DFT results

When an individual silver atom adsorbed on the (111) surface of iridium under an equibiaxial compressive strain of 3% is calculated with r²SCAN+rVV10, the distance to the closest Ir atom at the transition state for the easiest surface hop is 2.66 Å, the h_TS of the easiest hop (zero at the clean surface's outermost atom) is 2.29 Å, the Bader charge at the saddle point of the lowest-barrier hop is 0.28 e and the magnitude of the adatom's Hirshfeld spin moment at the transition state of the lowest-barrier hop is 0.00 μB.